Calculated properties

- gaseous BiH2(NHMe): PBE0-D3(BJ) shortest Bi-H distance, centre to ligand 1.789 Å, longest bismuth-hydrogen distance from centre to ligand 1.807 Å, distance from the central Bi to the ligand N atom 2.137 Å, intrinsic atomic orbital charge on the central Bi 0.58 e, Bader charge of the central Bi atom 1.06 e
- gaseous BiH2(NMe2): PBE0-D3(BJ) shortest Bi-H distance, centre to ligand 1.789 Å, longest bismuth-hydrogen distance from centre to ligand 1.809 Å, distance from the central Bi to the ligand N atom 2.143 Å, intrinsic atomic orbital charge on the central Bi 0.58 e, Bader charge of the central Bi atom 1.06 e
- gaseous BiH2(NiPr2): PBE0-D3(BJ) shortest Bi-H distance, centre to ligand 1.790 Å, longest bismuth-hydrogen distance from centre to ligand 1.808 Å, distance from the central Bi to the ligand N atom 2.136 Å, intrinsic atomic orbital charge on the central Bi 0.57 e, Bader charge of the central Bi atom 1.07 e